At the HSE06 hybrid DFT level, PtAl (space group P6₃/mmc, No. 194) shows a density of states within about 0.2 eV of the Fermi level of 0.185 states/eV per atom and a mean Fermi velocity of 12.79 10⁵ m/s. According to PET-OMAD-S (machine-learned potential), WIrO4 (space group Cmmm) (+0.5% biaxial strain in the (100) plane) has an energy relative to the unstrained cell of 0.993 meV/atom and a mean in-plane stress, positive in tension of 2.804 GPa.